Computed values

1. clean TiN(100), surface Ti atom (bonded to 5 N, and to F of the adsorbate; 0.1 Å above the adsorbate-free surface's top heavy atom; one of 3 alike) beside reacted NF3 (split into N (on N and Ti) and 3 × F (on Ti)), surface coverage 0.86 nm⁻²: r2SCAN on r2SCAN+rVV10 geometries (remark: other products may be lower) ground-state partial charge on Ti from Bader analysis 2.06 e, final-state partial charge on Ti from Bader analysis, including the charge of the core hole 1.70 e, difference between the highest and lowest initial-state Ti 2p3/2 shifts of like atoms 0.05 eV
2. clean C54 TiSi2(001) surface, surface Ti atom (bonded to 7 Si, and to F of the adsorbate; 0.2 Å above the adsorbate-free surface's top heavy atom; one of 2 alike) beside reacted XeF2 (split into Xe (on Ti) and 2 × F (on Ti)), surface coverage 0.64 nm⁻²: r2SCAN on r2SCAN+rVV10 geometries (remark: the thin slab distorts; the surface is metastable, as it has a lower form; other products may be lower) ground-state partial charge on Ti from Bader analysis 1.51 e, final-state partial charge on Ti from Bader analysis, including the charge of the core hole 1.10 e
3. anatase TiO2, germanium substituting for titanium, charge 0, atom: Ti with 6 O at 1.91 to 2.03 Å, 3.0 Å from the defect: r2SCAN meta-GGA ground-state q_Bader(Ti) 2.34 e, Ti Bader charge variation ΔQ with respect to the perfect lattice 0.00 e
4. cubic AlP (space group #216), Al-site Ti at the (111) ISF, q = +1: r2SCAN (VASP) QTAIM charge of Ti in the site adjacent to the fault plane 1.6 e, minimum Ti–P separation for the site nearest the fault plane 2.399 angstrom, distance of the Ti atom from its nominal position when occupying the site nearest the fault plane 0.04 angstrom, Bader charge on Ti in the bulk-like region far from the fault 1.6 e, d_min(Ti–P) far from the fault 2.396 angstrom, off-center displacement of Ti far from the fault 0.00 angstrom
5. orthorhombic MoN (space group #62), titanium interstitial defect: r2SCAN meta-GGA partial charge on titanium from Bader analysis 1.33 e, magnetic moment on the Ti atom 0.0 μB, relaxation volume 18.7 Å³, d_min(Ti-N) 1.89 angstrom, d_min(Ti-Mo) 2.30 angstrom
6. one titanium atom on free-standing monolayer 1H-WS2 with one tungsten vacancy, as adsorbed: r2SCAN+rVV10 Bader partial charge of titanium 1.67 e, shortest Ti–S interatomic distance 2.41 angstrom, shortest Ti–W interatomic distance 3.16 angstrom
7. one Ti atom on free-standing pristine monolayer 1H-MoTe2, where it lands: r2SCAN+rVV10 Bader partial charge of titanium 0.93 e, Hirshfeld magnetic moment of Ti 2.31 μB, net spin magnetization 4 μB, shortest Ti–Te interatomic distance 2.69 angstrom
8. Ti atom inserted into amorphous Ta4N5, geometry-optimized from the largest cavities, site average: r2SCAN meta-GGA (remark: a learned potential made the glass) Bader charge of Ti at rest 1.76 e, volume of the Bader basin of Ti at its resting site 8.5 Å³, magnetic moment of Ti at rest 0.0 μB, shortest Ti–X distance (X = any atom), relaxed geometry 1.96 angstrom
9. TiN(001)/a-HfO2/TiN(001) stack with 5.2 extra O atoms per nm², Ti atom (bonded to 5 N at 2.00 to 2.13 Å and 1 F at 2.17 Å; bonded to the added F; 4.1 Å into the electrode from the electrode's outer plane) at interstitial F (2.3 Å into the electrode from the electrode's outer plane) in a stack: r2SCAN meta-GGA (remark: one small model of the interface; the stack has a lower, rebuilt form; includes a wider rearrangement of the stack; atoms move off their sites; a lower structure may be missing) Bader partial charge q of titanium (ground state) 1.80 e
10. amorphous ZrO2 between TiN(001) electrodes, Ti atom (bonded to 5 N at 2.04 to 2.14 Å; in the electrode's outer plane) in a stack: r2SCAN meta-GGA (remark: one small model of the interface; the stack has a lower, rebuilt form) Bader partial charge q of titanium (ground state) 1.69 e
11. hydroxylated α-Al2O3(0001) slab carrying 15.3 bridging OH groups per square nanometer of surface, Ti atom (bonded to 4 I, and to 3 O of the surface) of intact adsorbed TiI4, surface coverage 0.73 nm⁻²: r2SCAN on r2SCAN+rVV10 geometries ground-state partial charge on Ti from Bader analysis 1.92 e
12. TiN(111)/o-Hf0.5Zr0.5O2/TiN(111) capacitor, Ti atom (bonded to 6 N at 2.11 to 2.14 Å; 2.4 Å into the electrode from the electrode's outer plane that the polarization points towards) in a stack: r2SCAN meta-GGA (remark: one small model of the interface; the stack's own moments are left out) Bader partial charge q of titanium (ground state) 1.81 e
13. one Ti atom on free-standing monolayer h-BN with a six-atom hole (one ring) whose 6 rim atoms each carry one H, where it lands: r2SCAN+rVV10 Bader partial charge of titanium 0.42 e, Hirshfeld magnetic moment of Ti 3.21 μB, net spin magnetization 4 μB, shortest Ti–B interatomic distance 2.40 angstrom, shortest Ti–N interatomic distance 2.46 angstrom
14. cubic NiAl (space group #221), titanium diffusion via vacancies, substitutional on the Al site, paired with V_Al: r2SCAN meta-GGA Q_B(Ti, TS) from Bader charge analysis 1.41 e, m_Ti at the TS 0.0 μB, transition-state relaxation volume 3.0 Å³, minimum Ti-Ni distance at the transition state 2.45 angstrom, minimum Ti-Al distance at the transition state 2.82 angstrom
15. pristine rhodium (111) substrate, Ti atom (in Cl3Ti; bonded to 3 Cl, and to 3 Rh of the surface) of the adsorbed product of the step TiCl4 → TiCl3* + Cl*, surface coverage 1.01 nm⁻²: r2SCAN on r2SCAN+rVV10 geometries (remark: the product may have lower forms) ground-state partial charge on Ti from Bader analysis 1.73 e, final-state partial charge on Ti from Bader analysis, including the charge of the core hole 1.39 e, screening electrons gained by the adsorbate with the core hole (Bader count, which overstates charge transfer) 1.19
16. a-HfO2/a-SiO2 MIM structure (TiN(001) electrodes, added O dose of 1.7 × 10¹⁴ atoms/cm²), Ti atom (bonded to 5 N at 2.02 to 2.16 Å and 1 F at 2.23 Å; bonded to the added F; in the electrode's outer plane against the amorphous SiO2) at F on O's site (2.1 Å into the amorphous SiO2 from the electrode's outer plane) in a stack: r2SCAN meta-GGA (remark: one small model of the interface) Bader partial charge q of titanium (ground state) 1.94 e
17. amorphous Ta2O5 between TiN(001) electrodes, Ti atom (bonded to 5 N at 2.05 to 2.15 Å and 1 O at 2.21 Å; in the electrode's outer plane) in a stack: r2SCAN meta-GGA (remark: one small model of the interface) Bader partial charge q of titanium (ground state) 1.92 e
18. tetragonal MoSi2 (space group #139), titanium diffusion via vacancies, substitutional on the Mo site, paired with V_Mo: r2SCAN meta-GGA (remark: a structure wasn't relaxed in its final electronic state) Q_B(Ti, TS) from Bader charge analysis 1.16 e, m_Ti at the TS 0.0 μB, transition-state relaxation volume 7.1 Å³, minimum Ti-Si distance at the transition state 2.51 angstrom, minimum Ti-Mo distance at the transition state 3.22 angstrom
19. hexagonal TaN (space group #187), titanium diffusion via vacancies, substitutional on the Ta site, paired with V_Ta: r2SCAN meta-GGA Q_B(Ti, TS) from Bader charge analysis 1.53 e, m_Ti at the TS 0.49 μB, transition-state relaxation volume -3.1 Å³, minimum Ti-N distance at the transition state 2.21 angstrom, minimum Ti-Ta distance at the transition state 2.83 angstrom
20. cubic Mo (space group #229), substitutional Ti solute on the Mo site at a coherent (112) twin boundary: r2SCAN meta-GGA QTAIM charge of Ti in the site adjacent to the fault plane 1.21 e, d_min(Ti–X) at the site nearest the fault plane, X = any neighboring atom 2.747 angstrom, Bader charge on Ti in the bulk-like region far from the fault 1.21 e, d_NN(Ti) far from the fault 2.74 angstrom, relaxation volume Ω_rel in the bulk-like region distant from the fault -0.2 Å³
21. one Ti atom on free-standing monolayer 1H-MoSe2 with O in place of one Se of the upper face, where it lands from above: r2SCAN+rVV10 Bader partial charge of titanium 1.35 e, Hirshfeld magnetic moment of Ti 1.29 μB, net spin magnetization 2 μB, shortest Ti–O interatomic distance 1.98 angstrom, shortest Ti–Se interatomic distance 2.38 angstrom, shortest Ti–Mo interatomic distance 2.65 angstrom
22. gaseous bis(cyclopentadienyl)dimethyltitanium (TiCp2Me2), Ti atom (bonded to 12 C), gas phase, single molecule: r2SCAN on r2SCAN+rVV10 geometries ground-state partial charge on Ti from Bader analysis 1.78 e, final-state partial charge on Ti from Bader analysis, including the charge of the core hole 1.46 e
23. orthorhombic NiSi (space group #62), titanium diffusion via vacancies, substitutional on the Ni site, paired with a Ni vacancy, b < a < c setting: r2SCAN meta-GGA Q_B(Ti, TS) from Bader charge analysis 1.28 e, m_Ti at the TS 0.0 μB, transition-state relaxation volume 8.6 Å³, minimum Ti-Si distance at the transition state 2.45 angstrom, minimum Ti-Ni distance at the transition state 2.70 angstrom
24. bare a-InGaZnO4, Ti atom (in C6H18N3Ti; bonded to 3 N, and to O of the surface) of reacted Ti(NMe2)4 (split into C6H18N3Ti (on O and Zn) and C2H6N (on Ga)), surface coverage 0.86 nm⁻²: r2SCAN on r2SCAN+rVV10 geometries (remark: one small patch, and a learned potential made the glass; other products may be lower; less sure, as electrons probably drifted into a level that the hole pulls down) final-state partial charge on Ti from Bader analysis, including the charge of the core hole 1.79 e, screening electrons gained by the adsorbate with the core hole (Bader count, which overstates charge transfer) 0.46